Relaxed structures from a DFT study of interstitial Ag at the Te core of the Frank partial of interstitial type in CdTe (F-43m)

They can include metastable forms and reference structures, such as a clean host or a free molecule. Learned potentials proposed many of the starting structures, and made any amorphous part.

The host after the guest has left (312 Cd and 312 Te atoms), relaxed in r2SCAN:
624
Lattice="24.1519 -24.6526 0.0031 23.9229 24.6526 -0.1369 0 0 18.5481" pbc="T T T"
Cd 41.653 2.272 -0.098
Te 33.537 3.314 -0.064
Cd 28.021 4.225 -0.05
Cd 35.851 5.041 -0.061
Te 19.847 7.123 -0.054
Te 28.032 7.083 -0.083
Cd 22.572 7.998 -0.071
Cd 30.709 8.098 -0.108
Te 22.662 10.852 -0.089
Cd 25.356 11.78 -0.104
Cd 17.379 12.166 -0.07
Cd 27.913 -18.43 -0.014
Te 27.916 -15.613 -0.022
Cd 30.607 -14.765 -0.009
Te 30.623 -11.947 -0.027
Cd 33.392 -11.342 -0.031
Cd 25.293 -10.852 -0.033
Te 33.351 -8.492 -0.033
Cd 12.045 -8.172 0.004
Te 25.332 -8.013 -0.041
Cd 36.128 -7.946 -0.017
Cd 28.034 -7.109 -0.035
Te 12.231 -5.342 0.023
Cd 6.745 -5.131 0.019
Te 36.08 -5.07 0.024
Te 28.096 -4.26 -0.034
Cd 30.836 -3.429 -0.023
Cd 22.63 -3.312 -0.045
Te 6.681 -2.306 0.023
Cd 4.023 -1.391 0.006
Te 22.613 -0.456 -0.048
Te 30.852 -0.543 0.006
Cd 33.579 0.349 -0.013
Cd 25.33 0.454 -0.03
Te 3.918 1.428 -0.006
Cd 8.985 2.381 -0.008
Te 16.966 3.328 0.022
Te 25.298 3.307 -0.045
Cd 19.711 4.235 -0.027
Te 8.977 5.189 -0.024
Te 11.832 8.383 -0.043
Cd 14.649 8.747 -0.01
Te 14.599 11.614 -0.037
Cd 16.979 0.316 0.074
Cd 11.785 5.561 0.101
Cd 12.235 -0.804 0.392
Cd 37.742 1.977 1.095
Cd 40.498 -1.376 2.02
Te 43.119 -2.347 2.127
Cd 45.496 2.385 2.146
Cd 15.972 -7.632 2.246
Te 40.234 -5.815 2.187
Cd 42.985 -5.154 2.176
Te 16.08 -4.799 2.232
Te 40.356 1.407 2.217
Cd 32.127 4.274 2.249
Te 37.395 4.514 2.237
Cd 39.957 5.759 2.154
Te 23.946 7.07 2.249
Te 32.092 7.177 2.21
Cd 26.652 8.006 2.235
Cd 34.55 8.672 2.157
Te 26.716 10.857 2.214
Te 18.631 11.073 2.247
Te 34.675 11.518 2.176
Cd 21.361 11.858 2.229
Cd 29.383 11.878 2.198
Te 21.398 14.695 2.205
Te 29.442 14.733 2.187
Cd 24.089 15.595 2.197
Cd 32.027 15.941 2.179
Cd 16.074 16.022 2.22
Te 24.093 18.428 2.178
Cd 26.745 19.405 2.186
Cd 24.107 23.225 2.163
Te 24.209 -23.257 2.302
Te 21.38 -19.453 2.299
Te 29.188 -19.413 2.303
Cd 23.999 -18.425 2.299
Te 16.002 -16.078 2.304
Te 31.916 -15.742 2.3
Te 23.955 -15.6 2.293
Cd 18.602 -14.92 2.293
Cd 26.611 -14.635 2.296
Te 34.683 -12.399 2.286
Te 18.648 -12.087 2.286
Cd 13.281 -11.78 2.31
Te 26.624 -11.806 2.287
Cd 21.255 -10.935 2.283
Cd 29.325 -10.935 2.289
Te 37.415 -9.054 2.295
Te 13.426 -8.946 2.326
Te 21.302 -8.088 2.272
Te 29.355 -8.1 2.285
Cd 32.107 -7.366 2.284
Cd 23.969 -7.084 2.278
Te 8.195 -5.88 2.313
Cd 10.776 -4.636 2.328
Te 32.134 -4.498 2.295
Te 24.019 -4.236 2.271
Cd 18.565 -3.385 2.264
Cd 26.724 -3.32 2.285
Te 2.822 -2.41 2.335
Cd 8.001 -1.33 2.299
Te 18.5 -0.51 2.331
Te 26.743 -0.465 2.286
Cd 29.467 0.433 2.32
Cd 21.186 0.455 2.261
Te 7.805 1.472 2.339
Cd 5.163 2.427 2.314
Te 21.145 3.323 2.283
Te 29.428 3.297 2.27
Te 12.854 4.242 2.332
Cd 23.882 4.216 2.273
Cd 15.666 4.577 2.315
Cd 7.702 6.109 2.311
Te 15.828 7.506 2.288
Cd 18.579 8.215 2.266
Cd 10.55 9.414 2.293
Cd 13.327 12.736 2.284
Cd 34.916 -3.825 2.36
Te 34.883 -0.887 2.351
Te 10.757 -1.804 2.526
Te 14.627 -1.088 3.91
Cd 37.062 0.019 4.002
Te 39.044 -2.052 4.342
Cd 38.906 -4.838 4.503
Cd 14.711 -3.812 4.528
Cd 44.388 -1.42 4.457
Te 44.303 1.388 4.485
Te 41.385 5.07 4.483
Te 35.952 7.905 4.474
Cd 30.711 8.102 4.529
Cd 38.483 9.259 4.488
Te 22.667 10.854 4.546
Te 30.756 10.977 4.516
Cd 25.36 11.785 4.533
Cd 33.288 12.322 4.497
Te 25.413 14.629 4.512
Te 17.366 14.998 4.541
Cd 28.075 15.623 4.507
Cd 20.112 15.701 4.524
Te 20.125 18.52 4.495
Te 28.084 18.462 4.496
Cd 22.807 19.411 4.502
Te 22.866 22.241 4.49
Cd 25.434 -22.238 4.619
Te 25.282 -19.413 4.616
Cd 20.073 -18.531 4.626
Cd 27.915 -18.433 4.622
Te 20 -15.719 4.617
Te 27.917 -15.614 4.612
Cd 30.605 -14.761 4.606
Cd 22.628 -14.661 4.616
Te 14.688 -12.553 4.621
Te 30.623 -11.944 4.605
Te 22.625 -11.829 4.606
Cd 17.249 -11.274 4.606
Cd 33.392 -11.338 4.602
Cd 25.293 -10.852 4.607
Te 9.503 -9.488 4.635
Te 33.351 -8.489 4.601
Te 17.356 -8.432 4.583
Cd 12.034 -8.123 4.64
Te 25.331 -8.012 4.6
Cd 36.129 -7.945 4.619
Cd 19.928 -7.179 4.592
Cd 28.034 -7.11 4.604
Cd 6.777 -5.115 4.631
Te 19.973 -4.321 4.575
Te 28.094 -4.26 4.606
Cd 30.835 -3.43 4.61
Cd 22.639 -3.312 4.591
Te 6.755 -2.291 4.633
Cd 4.091 -1.393 4.647
Te 22.628 -0.456 4.572
Te 30.847 -0.543 4.646
Cd 33.573 0.351 4.628
Cd 25.342 0.456 4.601
Te 3.917 1.424 4.627
Cd 41.648 2.271 4.569
Te 16.961 3.33 4.606
Te 25.302 3.309 4.589
Te 33.537 3.315 4.571
Cd 19.703 4.234 4.595
Cd 28.024 4.228 4.586
Cd 35.848 5.05 4.575
Te 8.972 5.168 4.638
Cd 11.774 5.552 4.561
Te 19.851 7.124 4.582
Te 28.035 7.085 4.553
Cd 22.575 8 4.569
Te 11.828 8.382 4.627
Cd 14.644 8.75 4.585
Te 14.597 11.617 4.601
Cd 17.377 12.166 4.563
Te 12.187 -5.296 4.673
Te 36.08 -5.068 4.663
Cd 16.941 0.309 4.682
Cd 8.991 2.358 4.711
Cd 12.053 -1.012 5.013
Te 11.758 1.849 4.974
Cd 37.719 1.987 5.673
Cd 40.481 -1.377 6.659
Te 40.227 -5.811 6.823
Cd 42.977 -5.155 6.814
Te 16.07 -4.733 6.836
Te 43.1 -2.349 6.769
Cd 45.556 2.378 6.801
Cd 39.944 5.763 6.794
Te 32.093 7.178 6.848
Cd 34.551 8.674 6.796
Te 34.681 11.519 6.812
Cd 29.387 11.886 6.834
Te 21.405 14.694 6.84
Te 29.45 14.741 6.823
Cd 24.097 15.594 6.832
Cd 32.03 15.969 6.812
Te 24.117 18.428 6.813
Cd 26.772 19.411 6.821
Cd 24.139 23.236 6.8
Te 21.395 -19.461 6.939
Te 29.198 -19.403 6.943
Cd 24.011 -18.43 6.941
Te 15.997 -16.073 6.948
Te 31.899 -15.708 6.94
Te 23.964 -15.605 6.932
Cd 18.593 -14.907 6.933
Cd 26.621 -14.642 6.936
Te 34.682 -12.385 6.924
Te 18.642 -12.074 6.932
Cd 13.287 -11.778 6.936
Te 26.628 -11.811 6.924
Cd 21.253 -10.93 6.924
Cd 29.327 -10.939 6.925
Te 37.415 -9.049 6.934
Te 13.436 -8.942 6.941
Te 21.3 -8.083 6.916
Te 29.36 -8.102 6.92
Cd 15.96 -7.583 6.888
Cd 32.108 -7.35 6.912
Cd 23.968 -7.081 6.917
Te 32.14 -4.485 6.929
Te 24.015 -4.232 6.915
Cd 18.595 -3.389 6.889
Cd 26.721 -3.317 6.924
Cd 8.161 -1.412 6.898
Te 18.556 -0.512 6.897
Te 26.734 -0.463 6.931
Cd 21.237 0.475 6.883
Te 40.308 1.404 6.857
Te 21.15 3.337 6.912
Te 29.429 3.297 6.906
Cd 23.887 4.224 6.905
Cd 32.128 4.275 6.885
Te 37.387 4.505 6.871
Cd 7.704 6.153 6.928
Te 23.955 7.076 6.886
Te 15.805 7.505 6.919
Cd 26.66 8.012 6.872
Cd 18.581 8.214 6.894
Cd 10.529 9.427 6.93
Te 26.721 10.863 6.851
Te 18.628 11.07 6.882
Cd 21.362 11.856 6.864
Cd 13.329 12.742 6.92
Cd 16.073 16.026 6.856
Te 24.278 -23.245 6.98
Te 8.19 -5.853 6.958
Cd 10.731 -4.516 6.974
Cd 34.923 -3.81 6.996
Te 2.855 -2.402 6.968
Te 34.904 -0.871 6.984
Cd 29.46 0.431 6.961
Te 7.7 1.394 6.974
Cd 5.091 2.441 6.967
Cd 15.916 4.552 6.965
Te 12.992 4.751 7.184
Te 10.857 -1.739 7.395
Te 12.032 2.163 7.7
Te 14.588 -0.921 8.631
Cd 37.066 0.032 8.666
Te 39.038 -2.052 8.987
Cd 9.258 2.488 8.989
Cd 38.906 -4.838 9.145
Cd 14.673 -3.761 9.081
Cd 44.392 -1.425 9.088
Te 44.287 1.383 9.101
Te 41.385 5.07 9.114
Te 35.955 7.908 9.112
Cd 38.479 9.279 9.13
Cd 33.289 12.32 9.13
Cd 28.085 15.633 9.14
Te 20.13 18.523 9.128
Te 28.105 18.473 9.137
Cd 22.814 19.409 9.127
Te 22.869 22.237 9.109
Te 20.002 -15.723 9.246
Cd 22.628 -14.662 9.247
Te 30.619 -11.945 9.248
Te 22.63 -11.83 9.239
Cd 33.378 -11.308 9.221
Cd 17.239 -11.244 9.244
Cd 25.297 -10.85 9.241
Te 33.348 -8.465 9.234
Te 17.338 -8.395 9.224
Te 25.336 -8.011 9.233
Cd 19.924 -7.171 9.232
Cd 28.038 -7.107 9.237
Te 19.955 -4.309 9.229
Te 28.098 -4.258 9.241
Cd 30.839 -3.428 9.248
Cd 22.63 -3.311 9.232
Te 22.604 -0.453 9.228
Cd 17.071 0.317 9.21
Cd 25.326 0.454 9.248
Cd 41.633 2.272 9.187
Te 25.304 3.308 9.223
Te 33.536 3.317 9.209
Cd 28.027 4.227 9.222
Cd 19.737 4.25 9.242
Cd 35.848 5.049 9.211
Te 19.857 7.134 9.215
Te 28.035 7.086 9.191
Cd 22.583 8.009 9.203
Cd 30.711 8.103 9.166
Te 22.672 10.861 9.183
Te 30.756 10.978 9.152
Te 14.616 11.64 9.237
Cd 25.366 11.792 9.169
Cd 17.397 12.18 9.203
Te 25.422 14.636 9.15
Te 17.376 15.009 9.175
Cd 20.122 15.706 9.158
Cd 25.525 -22.239 9.31
Te 25.3 -19.417 9.258
Cd 20.074 -18.534 9.255
Cd 27.934 -18.44 9.269
Te 27.919 -15.622 9.259
Cd 30.603 -14.762 9.272
Te 14.679 -12.531 9.265
Te 9.507 -9.491 9.261
Cd 12.048 -8.156 9.259
Cd 36.131 -7.941 9.258
Te 12.219 -5.327 9.255
Cd 6.789 -5.072 9.283
Te 36.079 -5.064 9.299
Te 6.8 -2.245 9.266
Cd 4.123 -1.381 9.272
Te 30.852 -0.542 9.282
Cd 33.58 0.353 9.261
Te 17.007 3.327 9.296
Te 9.025 5.246 9.253
Te 11.841 8.514 9.301
Cd 14.676 8.773 9.251
Te 4.025 1.44 9.361
Cd 11.787 5.75 9.643
Cd 37.722 1.985 10.353
Cd 13.709 -0.99 11.161
Cd 40.488 -1.376 11.296
Cd 42.986 -5.154 11.45
Te 43.106 -2.348 11.403
Cd 45.512 2.382 11.421
Cd 39.951 5.763 11.428
Cd 34.552 8.68 11.431
Te 34.681 11.529 11.449
Cd 32.041 15.955 11.443
Te 24.109 18.427 11.448
Cd 26.761 19.408 11.446
Cd 24.136 23.216 11.426
Te 18.65 -12.08 11.548
Te 21.306 -8.084 11.546
Cd 15.94 -7.523 11.522
Te 40.234 -5.807 11.461
Te 15.987 -4.659 11.466
Te 24.021 -4.234 11.546
Cd 18.559 -3.405 11.548
Cd 8.065 -1.179 11.526
Cd 21.193 0.461 11.543
Te 40.326 1.406 11.495
Te 21.169 3.326 11.55
Te 29.428 3.298 11.544
Cd 23.905 4.221 11.544
Cd 32.127 4.277 11.523
Te 37.389 4.517 11.51
Cd 15.604 4.568 11.528
Te 23.952 7.075 11.524
Te 32.095 7.18 11.484
Cd 26.658 8.013 11.509
Cd 18.575 8.203 11.532
Te 26.722 10.864 11.488
Te 18.632 11.064 11.52
Cd 21.362 11.856 11.501
Cd 29.388 11.888 11.471
Te 21.405 14.694 11.478
Te 29.455 14.745 11.459
Cd 24.097 15.593 11.467
Cd 16.083 16.031 11.494
Te 24.225 -23.266 11.577
Te 21.393 -19.456 11.572
Cd 24.014 -18.431 11.571
Te 16 -16.073 11.58
Te 31.912 -15.755 11.577
Te 23.957 -15.605 11.567
Cd 18.599 -14.913 11.562
Cd 26.609 -14.633 11.568
Te 34.674 -12.292 11.565
Cd 13.283 -11.754 11.584
Te 26.627 -11.805 11.561
Cd 21.259 -10.931 11.556
Cd 29.326 -10.929 11.563
Te 37.424 -9.039 11.571
Te 13.426 -8.911 11.595
Te 29.357 -8.095 11.559
Cd 32.107 -7.355 11.559
Cd 23.974 -7.083 11.552
Te 8.234 -5.859 11.574
Cd 10.797 -4.578 11.555
Te 32.137 -4.489 11.57
Cd 34.92 -3.818 11.634
Cd 26.727 -3.318 11.56
Te 2.854 -2.409 11.576
Te 10.905 -1.711 11.591
Te 34.888 -0.88 11.624
Te 18.48 -0.513 11.564
Te 26.739 -0.463 11.565
Cd 29.466 0.433 11.596
Te 8.29 1.619 11.585
Cd 5.536 2.387 11.578
Te 12.823 3.997 11.562
Te 5.051 5.187 11.577
Cd 7.685 6.085 11.584
Te 15.816 7.489 11.554
Cd 10.503 9.555 11.577
Cd 13.34 12.749 11.559
Cd 37.067 0.022 13.278
Cd 11.81 5.704 13.53
Te 39.042 -2.052 13.622
Cd 44.392 -1.425 13.724
Te 44.287 1.383 13.742
Te 35.952 7.91 13.748
Te 22.869 22.235 13.743
Cd 25.532 -22.244 13.843
Te 17.347 -8.415 13.815
Cd 38.907 -4.838 13.78
Te 6.811 -2.257 13.82
Te 14.559 -0.987 13.772
Te 4.036 1.434 13.802
Cd 41.633 2.27 13.837
Te 33.536 3.317 13.846
Te 17.004 3.382 13.83
Cd 35.845 5.053 13.849
Te 41.385 5.069 13.752
Te 28.035 7.085 13.827
Cd 22.584 8.011 13.843
Cd 30.711 8.102 13.802
Te 11.843 8.478 13.839
Cd 38.48 9.269 13.761
Te 22.67 10.862 13.822
Te 30.756 10.978 13.789
Cd 25.365 11.792 13.806
Cd 17.392 12.173 13.835
Cd 33.289 12.322 13.769
Te 25.42 14.636 13.787
Te 17.373 15.003 13.814
Cd 28.082 15.631 13.775
Cd 20.119 15.702 13.796
Te 20.128 18.52 13.767
Te 28.1 18.474 13.762
Cd 22.81 19.407 13.766
Te 25.299 -19.421 13.885
Cd 20.074 -18.534 13.891
Cd 27.928 -18.437 13.883
Te 20.001 -15.722 13.881
Te 27.916 -15.619 13.88
Cd 30.599 -14.758 13.875
Cd 22.627 -14.661 13.885
Te 14.684 -12.541 13.893
Te 30.618 -11.942 13.882
Te 22.628 -11.829 13.877
Cd 17.245 -11.261 13.858
Cd 33.377 -11.304 13.905
Cd 25.295 -10.85 13.88
Te 9.498 -9.484 13.909
Te 33.349 -8.463 13.885
Cd 12.03 -8.13 13.91
Te 25.335 -8.011 13.872
Cd 36.132 -7.941 13.895
Cd 19.927 -7.181 13.865
Cd 28.037 -7.108 13.88
Te 12.146 -5.268 13.946
Cd 6.79 -5.093 13.864
Te 36.081 -5.064 13.938
Te 19.964 -4.319 13.851
Te 28.097 -4.259 13.88
Cd 14.709 -3.891 13.87
Cd 30.838 -3.428 13.888
Cd 22.637 -3.312 13.861
Cd 4.121 -1.388 13.881
Te 22.609 -0.455 13.859
Te 30.851 -0.542 13.921
Cd 33.578 0.353 13.904
Cd 17.197 0.469 13.928
Cd 25.331 0.455 13.878
Te 25.303 3.308 13.869
Cd 28.026 4.227 13.862
Cd 19.763 4.263 13.863
Te 9.039 5.234 13.912
Te 19.855 7.142 13.858
Cd 14.674 8.761 13.861
Te 14.612 11.628 13.875
Cd 11.759 -1.457 14.2
Cd 9.247 2.479 14.174
Cd 37.716 1.989 14.952
Te 12.019 2.088 15.591
Cd 40.487 -1.378 15.935
Te 43.106 -2.35 16.04
Cd 45.56 2.378 16.038
Te 13 4.686 15.994
Cd 24.142 23.234 16.049
Te 40.228 -5.814 16.098
Cd 42.978 -5.156 16.087
Te 16.083 -4.794 16.141
Te 40.308 1.403 16.133
Te 37.388 4.508 16.143
Cd 39.946 5.763 16.063
Te 32.092 7.177 16.121
Cd 26.655 8.006 16.146
Cd 34.55 8.672 16.071
Te 26.714 10.856 16.126
Te 34.678 11.519 16.086
Cd 21.356 11.851 16.141
Cd 29.381 11.874 16.108
Te 21.401 14.69 16.116
Te 29.432 14.729 16.099
Cd 24.093 15.591 16.105
Cd 32.012 15.937 16.09
Cd 16.073 16.023 16.131
Te 24.112 18.426 16.083
Cd 26.765 19.41 16.079
Te 24.283 -23.247 16.173
Te 21.394 -19.461 16.205
Te 29.196 -19.398 16.211
Cd 24.01 -18.431 16.2
Te 15.997 -16.073 16.216
Te 31.899 -15.712 16.203
Te 23.962 -15.605 16.2
Cd 18.595 -14.912 16.195
Cd 26.619 -14.64 16.203
Te 34.682 -12.393 16.196
Te 18.643 -12.079 16.179
Cd 13.282 -11.773 16.209
Te 26.626 -11.81 16.198
Cd 21.253 -10.932 16.194
Cd 29.326 -10.938 16.204
Te 37.415 -9.054 16.207
Te 13.426 -8.934 16.215
Te 21.3 -8.085 16.185
Te 29.36 -8.101 16.198
Cd 15.98 -7.634 16.156
Cd 32.107 -7.349 16.206
Cd 23.968 -7.082 16.188
Te 8.133 -5.88 16.224
Te 32.142 -4.484 16.209
Te 24.014 -4.233 16.184
Cd 18.58 -3.393 16.166
Cd 26.721 -3.318 16.197
Te 2.862 -2.402 16.193
Cd 7.892 -1.363 16.232
Te 18.514 -0.508 16.239
Te 26.734 -0.464 16.2
Cd 29.461 0.431 16.233
Cd 21.205 0.457 16.178
Te 7.714 1.443 16.242
Cd 5.079 2.447 16.197
Te 21.142 3.326 16.195
Te 29.428 3.296 16.183
Cd 23.881 4.216 16.185
Cd 32.128 4.274 16.161
Cd 15.923 4.533 16.209
Cd 7.703 6.15 16.227
Te 23.95 7.07 16.161
Te 15.793 7.485 16.2
Cd 18.571 8.204 16.181
Cd 10.53 9.419 16.199
Te 18.622 11.061 16.158
Cd 13.329 12.737 16.196
Cd 10.702 -4.679 16.316
Cd 34.925 -3.808 16.272
Te 34.91 -0.868 16.262
Te 10.635 -1.837 16.631
Te 14.714 -1.135 17.791
Cd 37.071 0.031 17.952
Te 39.045 -2.055 18.263
Cd 38.907 -4.841 18.421
Cd 44.402 -1.423 18.356
Te 44.308 1.386 18.355
Te 11.783 1.973 18.372
Te 41.386 5.069 18.383
Te 35.954 7.9 18.386
Cd 38.478 9.268 18.4
Te 30.753 10.973 18.427
Cd 33.286 12.315 18.406
Te 25.404 14.624 18.427
Te 17.367 14.998 18.45
Cd 28.065 15.613 18.421
Cd 20.113 15.701 18.432
Te 20.128 18.521 18.401
Te 28.057 18.453 18.411
Cd 22.811 19.413 18.398
Te 22.883 22.242 18.37
Cd 25.434 -22.234 18.536
Te 25.281 -19.41 18.527
Cd 20.074 -18.53 18.523
Te 19.999 -15.719 18.515
Cd 22.628 -14.664 18.518
Te 14.676 -12.544 18.531
Te 22.626 -11.831 18.512
Cd 17.25 -11.293 18.509
Te 9.498 -9.496 18.54
Te 17.364 -8.451 18.479
Cd 19.925 -7.171 18.504
Te 19.96 -4.312 18.494
Cd 14.759 -3.845 18.494
